Calculated properties

Q: What does r2SCAN+rVV10 give for 2H-niobium diselenide?
A: The net magnetization is 0.29 μB per atom.

Q: What does r2SCAN+U give for Co(VO)2(PO4)2 (space group P21/c)?
A: The net magnetization is 0.00 μB per atom.